The reaction S (adatom) + Ge (top layer) → S (top layer) + Ge (adatom) (an adatom's exchange into the top layer) on clean germanium-terminated silicon (001) surface, 2×1 (surface cell area 2.36 nm²) was studied in RPBE//r²SCAN+rVV10 (remark: not checked against measurements), where its reaction energy equals -0.52 eV.
Vacancy-mediated cobalt diffusion in titanium silicon carbide in No. 194 (Si-site substitutional–vacancy pair, vacancy also on the Si site) was studied in PBEsol on r²SCAN geometries (remark: the same calculation in r2SCAN missed its lab check; a lower path may be missing), where its activation energy of diffusion at a fixed vacancy concentration equals 0.72 eV.
wurtzite AlN with Si on 18.8% of the cation sites and compensating vacancies on 6.25% of the cation sites (stress-free, one quasi-random Al36Si9N48 cell) was studied in DFT-HSE06 (remark: not checked against measurements), where its lattice constant a equals 3.077 Å and its lattice constant c equals 4.937 Å.
Within rev-vdW-DF2//r²SCAN+rVV10, the etch step (*O)2SiF2 + HF(g) + MeOH(g) → (*O)SiF3 + *OH + CH3OH(g) (HF breaking the Si-O back bond, with MeOH as the proton's relay; once the site has reacted with 1 HF) on a-SiO$_{2}$ (4.1 OH/nm²) (Si site, starting coordination 2 F (1.57, 1.58 Å) + 2 O (1.60, 1.61 Å), rupture of the 1.61 Å bond, lateral cell area 1.45 nm²) (remark: r2SCAN+rVV10 missed its lab check on barriers; a higher saddle may lie on the way; one patch of a glass that a learned potential made; one site of one small amorphous model; the surface is metastable, as it has a lower form) is found to have an activation barrier (from the adsorbed state) of 0.60 eV, a transition-state energy (relative to the separated reactants) of -0.98 eV, a reverse barrier (from an intermediate) of 0.24 eV and an overall barrier (largest rise from any state to a later one, desorption included) of 0.98 eV.
Si3N4 in P63/m (β-Si3N4-type structure, in biaxial tension in (11-20), equal strains in the plane, free along its normal) was studied in DFT-PBEsol, where its mean in-plane true stress (at 0.8% biaxial strain) equals 3.69 GPa, its mean in-plane true stress (at 2% biaxial strain) equals 8.94 GPa, its mean in-plane true stress (at 4% biaxial strain) equals 16.9 GPa, its mean in-plane true stress (at 6% biaxial strain) equals 23.9 GPa, its mean in-plane true stress (at 8% biaxial strain) equals 29.9 GPa and its mean in-plane true stress (at 10% biaxial strain) equals 35.1 GPa.
one absorbed water molecule (undissociated or split into a hydroxyl pair) in an amorphous oxide with cation ratio In:Ga:Zn = 5:1:3 (sites beside voids, averaged) was studied in HISS (remark: a learned potential made the glass; not checked against measurements, and a related check on crystals missed), where its energy as two hydroxyls less that as the whole molecule equals -1.01 eV.
an isolated pair of neutral C and Cu atoms (lowest electronic state found, spin-unrestricted) was studied in scalar-relativistic MP2 (remark: unlike r2SCAN's), where its net number of unpaired spins (1.3 Å apart) equals 1 and its net number of unpaired spins (1.4 Å apart) equals 1.
the gas-phase dissociation InCpMe2 → InCpMe + CH3 was studied in ωB97M-V//ωB97X-D3(BJ) (remark: not checked against measurements), where its bond dissociation energy at 0 K equals 2.55 eV.
dissociative ionization of gas-phase PHCl by electron impact to give PH⁺ + Cl + 2e⁻ was studied in ωB97M-V//ωB97X-D3(BJ) (remark: not checked against measurements), where its thermochemical threshold energy at 0 K equals 13.37 eV.
Within HSE06 on r²SCAN+rVV10 geometries, Ca/Zr co-doped zinc-blende AlN (16.7% Ca and 16.7% Zr, as fractions of cation sites) (cell and ions relaxed to zero stress, single Al$_{32}$Ca$_{8}$Zr$_{8}$N$_{48}$ SQS cell) (remark: this method missed its lab check) is found to have a calculated band gap (counting any defect levels) of 2.81 eV.
An In atom (neighbours O at 2.11, 2.12, 2.15, 2.22, 2.24 and 2.42 Å; nearest metal Zn at 2.93 Å; 4.68 Å from the defect) at an O vacancy (charge +1; the missing O was bonded to 1 Ga and 3 Zn; nearest metals Ga at 1.9 Å, Zn at 2.1 Å, Zn at 2.8 Å, Zn at 3.1 Å and Ga at 3.3 Å) in amorphous InGaZnO4 (cooled at 3 K/ps) was studied in LAK on r²SCAN geometries (remark: not checked against measurements; a learned potential made the glass; it may ionize in a larger cell; the isotropic part lacks core polarization; this form is never the stable one in HSE06), where its isotropic ¹¹⁵In hyperfine coupling equals 44.9 MHz, its principal ¹¹⁵In hyperfine value (smallest in size) equals 43.8 MHz, its principal ¹¹⁵In hyperfine value (middle in size) equals 44.1 MHz and its principal ¹¹⁵In hyperfine value (largest in size) equals 46.7 MHz.
La-doped polar orthorhombic Hf$_{0.5}$Zr$_{0.5}$O$_{2}$ (Pca2₁) with La on 18.8% of cation sites and charge-compensating vacancies on 4.69% of O sites (cell and ions relaxed to zero stress, single Hf$_{13}$Zr$_{13}$La$_{6}$O$_{61}$ SQS cell) was studied in DFT-HSE06 (remark: not checked against measurements; the polar phase is strongly distorted), where its Hill bulk modulus equals 180 GPa and its Hill shear modulus equals 81 GPa.
gaseous InBr3⁺ (doublet, cation of: indium tribromide) was studied in ωB97X-D3(BJ), where its zero-point energy equals 0.062 eV.
A surface Ti atom (bonded to H and 8 Si, and to C and In of the adsorbate; level with the adsorbate-free surface's top heavy atom) beside reacted InMe3 (split into C2H6In (on Si and Ti) and CH3 (on Si)) on clean (001)-oriented C54 TiSi$_{2}$ surface (surface coverage 0.64 nm⁻²) was studied in PBEsol ΔSCF on r²SCAN+rVV10 geometries (remark: its lab check passed, but had no case like this; the thin slab distorts; the surface is metastable, as it has a lower form; its calibration, in a metal, may not carry over; other products may be lower), where its core-level Ti 2p3/2 binding energy (from the Fermi level, calibrated to one measured line) equals 454.00 eV.
Within ωB97M-V/C-PCM//B3LYP-D4, the aqueous cleavage of the Si-C bond of Si(OH)3-CH2SiH3 (a cluster model of SiC or SiCO) by HF (2 further explicit waters, etchant at 1 mol/L, dissociative path) (remark: this method missed its lab check; the change with temperature is unreliable) is found to have a log10 of the Eyring rate per bond in s⁻¹ (80 °C, 1 mol/L of etchant) of -12.9.
Within PBEsol on HSE06 geometries, Ge on Al's site in alpha-Al2O3 in R-3c (charge -2, spin 1/2, about C3 symmetry, nucleus: O with 3 Al at 1.78 to 1.86 Å, 2.73 Å from the atom with the most spin, mean of 3 alike) (remark: this charge is never the stable one) is found to have an isotropic ¹⁷O hyperfine coupling a of -30.9 MHz, an axial ¹⁷O hyperfine coupling b (A∥ = a + 2b) of -4.53 MHz, a quadrupole coupling eQVzz/h of ¹⁷O of 3.08 MHz and a net spin on the atom (in its Voronoi cell) of 0.042 electrons.
AlH(CH3)2 adsorbed on Al-terminated θ-CuAl2(001) precovered with 2.2 acac per nm² (1.83 nm² cell, acac: acetylacetonate) was studied in rev-vdW-DF2 (remark: the surface itself rearranges; the layer rearranges into a lower form than its reference), where its shortest bond from adsorbate Al to surface Cu equals 2.52 Å, its shortest bond from adsorbate Al to surface Al equals 2.72 Å, its shortest bond from adsorbate C to surface Al equals 2.23 Å, its shortest bond from adsorbate H to surface Al equals 1.77 Å, its longest Al-C bond length within the adsorbate equals 2.17 Å and its Al-H bond length within the adsorbate equals 1.73 Å.
Gallium-site titanium in gallium phosphide (lowest-energy structure taken separately for each charge) was studied in DFT-r2SCAN (remark: not checked against measurements), where its relaxation volume (charge 0) equals 5.9 Å³, its slope of the formation energy with tensile biaxial strain in the (001) plane (charge 0, minimum over orientations) equals -49 meV/%, its slope of the formation energy with tensile biaxial strain in the (001) plane (charge 0, maximum over orientations) equals -13 meV/%, its slope of the formation energy with tensile strain under uniaxial stress along [110] (charge 0, minimum over orientations) equals -24 meV/% and its slope of the formation energy with tensile strain under uniaxial stress along [110] (charge 0, maximum over orientations) equals -6 meV/%.
Within ωB97M-V//ωB97X-D3(BJ), gaseous WF2Cl (name: chlorodifluorotungsten) is found to have a W 5d share of the orbital emptied by vertical ionization of 81 %, a F 2p share of the orbital emptied by vertical ionization of 16 % and a root-mean-square radius of the orbital emptied by vertical ionization of 1.2 Å.
Within RPBE//rev-vdW-DF2, the reaction Al(hfac)(CH3)* → Al(CH3)* + hfac* on Rh(211) (hfac: hexafluoroacetylacetonate) is found to have an activation barrier from the adsorbed reactant of 1.05 eV.
zinc-blende-type AlN alloyed with Gd at a cation fraction of 33.3% (cell and ions relaxed to zero stress, single Al$_{32}$Gd$_{16}$N$_{48}$ SQS cell) was studied in DFT (LDA) (remark: not checked against measurements), where its energy relative to the wurtzite phase equals 83.0 meV per formula unit.
the gas-phase ion-pair formation e⁻ + Si(GeH3)F3 → SiF3⁻ + GeH3⁺ + e⁻ was studied in PBE0-D3(BJ)//ωB97X-D3(BJ) (remark: not checked against measurements), where its thermochemical threshold energy at 0 K equals 9.03 eV.
Dissolved Cu in TaN in P-6m2 (rich limits set by the pure elements or spontaneous vacancies, ignoring other compounds) was studied in DFT-r2SCAN (remark: this method missed its lab check; may not be converged with the cell's size; this route is in doubt), where its equilibrium activation energy of diffusion by N vacancies, from its most stable site (Ta-rich) equals 7.25 eV and its equilibrium activation energy of diffusion by N vacancies, from its most stable site (N-rich) equals 15.21 eV.
dissociative ionization of gas-phase SiHClI$_{2}$ by electron impact to give SiHI$_{2}$⁺ + Cl + 2e⁻ was studied in r²SCAN-D4//ωB97X-D3(BJ) (remark: not checked against measurements), where its thermochemical threshold energy at 0 K equals 11.81 eV.